| Formula | Symmetry | Method | Result |
|---|---|---|---|
| Zr$_{2}$Zn$_{3}$ | Fdd2, orthorhombic | DFT (r2SCAN) | Bader volume averaged over Zr sites 16.6 Å³; Bader volume averaged over Zn sites 18.4 Å³ |
| UNCl | P4/nmm, tetragonal | DFT (r2SCAN) | Bader volume averaged over U sites 18.3 Å³; Bader volume averaged over N sites 11.9 Å³; Bader volume averaged over Cl sites 24.2 Å³ |
| MgZrS$_{3}$ | P2$_{1}$/m, monoclinic | DFT (r2SCAN) | Bader volume averaged over Mg sites 5.8 Å³; Bader volume averaged over Zr sites 12.4 Å³; Bader volume averaged over S sites 29.8 Å³ |
| Ni$_{2}$Al | C2/m, monoclinic | DFT (r2SCAN) | Bader volume averaged over Ni sites 14.2 Å³; Bader volume averaged over Al sites 5.4 Å³ |